We ran QSGW with the vertex on 15R-zinc sulfide and found that its fundamental gap from vertex-corrected quasiparticle self-consistent GW is 4.15 eV and its minimum direct band gap from QSGW with vertex corrections is 4.15 eV. Experimentally, ZnS (cubic, F-43m) has a band gap of 3.67 eV (298 K). Experimentally, ZnS (sphalerite, F-43m) has a band gap of 3.6 eV (at Γ).

When the (11-21) surface of HfPdGa (P-62m) is calculated with the study of adsorption in HSE06 (starting from r2SCAN's structures), the H adsorption energy (HSE06) is -0.984 eV.

When the (102) facet of HgCd$_{3}$Te$_{4}$ (#121) is calculated with the study of adsorption in HSE06+D4 (starting from r2SCAN+rVV10's structures), the O* adsorption energy ΔE$_{ads}$ (hybrid DFT, HSE06+D4) is 2.24 eV, the S* adsorption energy ΔE$_{ads}$ (hybrid DFT, HSE06+D4) is 0.64 eV and the HSE06+D4 adsorption energy difference (O minus S) is 1.594 eV.

When La$_{2}$Ni$_{4}$GaSi$_{3}$ (#99) (spin-unpolarized) is calculated with DFT (r2SCAN), the volume per atom is 17 Å³/atom.